Crystal; Symmetry; System; Theory; Remark; Result
wurtzite GaN; P63mc; Ca on Ga's site next to Mg on Ga's site, in its lowest form at each charge; r²SCAN; not checked against measurements; "V_rel (q = 0) 13.5 Å^3; formation energy sensitivity to equibiaxial tensile strain in the (001) plane for the defect with charge 0, ∂E_form/∂ε -296 meV/%; minimum ∂E_form/∂ε over orientations, uniaxial tension along [100] with lateral relaxation, charge state 0 -114 meV/%; dE_f/dε for uniaxial stress ∥ [100] (ε > 0 in tension, q = 0, max. over orientations) -71 meV/%"
3C-SiC; F-43m; Al on Si's site next to a vacancy of C, in its lowest form at each charge; HSE; not checked against measurements; "V_rel (q = 0) 1.3 Å^3; lowest (most negative or least positive) strain derivative of the formation energy among defect orientations, (001) biaxial tension, q = 0 -65 meV/%; upper bound over defect orientations of the formation energy change per unit tensile biaxial strain in the (001) plane, defect charge 0 56 meV/%; minimum ∂E_form/∂ε over orientations, uniaxial tension along [110] with lateral relaxation, charge state 0 -77 meV/%; dE_f/dε for uniaxial stress ∥ [110] (ε > 0 in tension, q = 0, max. over orientations) 48 meV/%"
monoclinic HfO2; -; defect pair of an aluminum atom occupying a hafnium lattice site and copper in an interstitial position, most favourable atomic arrangement for each defect charge; r²SCAN; not checked against measurements; "defect relaxation volume in charge state +1 at EF = E_VBM 0.7 Å^3; Ω_rel for q = +1 with EF at the conduction-band minimum 1.6 Å^3"
Si; -; defect pair of substitutional antimony and substitutional selenium, most favourable atomic arrangement for each defect charge; HSE; -; "V_rel (q = 0) 14.5 Å^3; formation energy sensitivity to equibiaxial tensile strain in the (001) plane for the defect with charge 0, ∂E_form/∂ε -111 meV/%; minimum ∂E_form/∂ε over orientations, uniaxial tension along [110] with lateral relaxation, charge state 0 -79 meV/%; dE_f/dε for uniaxial stress ∥ [110] (ε > 0 in tension, q = 0, max. over orientations) -25 meV/%"
α-Al2O3; R-3c; defect pair of a calcium atom occupying an aluminum lattice site and a germanium atom occupying an aluminum lattice site, most favourable atomic arrangement for each defect charge; DD-r2SCAN; not checked against measurements; "defect relaxation volume in charge state +1 at EF = E_VBM 13.2 Å^3; Ω_rel for q = +1 with EF at the conduction-band minimum 21.2 Å^3"
bixbyite In2O3; Ia-3; defect pair of a hafnium atom occupying an indium lattice site and a magnesium atom occupying an indium lattice site, most favourable atomic arrangement for each defect charge; HSE; not checked against measurements; "V_rel (q = 0) -5.8 Å^3; lowest (most negative or least positive) strain derivative of the formation energy among defect orientations, (001) biaxial tension, q = 0 59 meV/%; upper bound over defect orientations of the formation energy change per unit tensile biaxial strain in the (001) plane, defect charge 0 69 meV/%; minimum ∂E_form/∂ε over orientations, uniaxial tension along [110] with lateral relaxation, charge state 0 16 meV/%; dE_f/dε for uniaxial stress ∥ [110] (ε > 0 in tension, q = 0, max. over orientations) 27 meV/%"
alpha-quartz SiO2; P3_221; defect pair of a boron atom occupying a silicon lattice site and a nitrogen atom occupying an oxygen lattice site, most favourable atomic arrangement for each defect charge; DD-r2SCAN; not checked against measurements; "defect relaxation volume in charge state -1 at EF = E_VBM -11.1 Å^3; Ω_rel for q = -1 with EF at the conduction-band minimum -31.8 Å^3"
HfZrO4; Pc; defect pair of an yttrium atom occupying a hafnium lattice site and an oxygen-site vacancy, ordered phase of the alloy, minimum-energy defect configuration at each q; HSE; not checked against measurements; "defect relaxation volume in charge state -1 at EF = E_VBM 5.0 Å^3; Ω_rel for q = -1 with EF at the conduction-band minimum 3.3 Å^3; strain derivative of the defect formation energy, dE_f/dε, for biaxial tension in the (001) plane, q = -1, EF at the VBM -99 meV/%; strain sensitivity of the charged-state formation energy at the VBM, q = -1, uniaxial tensile stress along [100], signed per unit tensile strain 1 meV/%"
C; Fd-3m; Al on C's site next to Mg on C's site, in its lowest form at each charge; HSE; -; "defect relaxation volume in charge state +1 at EF = E_VBM 16.7 Å^3; Ω_rel for q = +1 with EF at the conduction-band minimum 17.5 Å^3; strain derivative of the defect formation energy, dE_f/dε, for biaxial tension in the (001) plane, q = +1, EF at the VBM -862 meV/%; strain sensitivity of the defect formation energy under [110] uniaxial tensile stress, signed minimum over orientations (q = +1, Fermi level at VBM) -502 meV/%; maximum strain derivative of the defect formation energy over orientations, uniaxial tension along [110], charge state +1, Fermi level at the VBM -352 meV/%"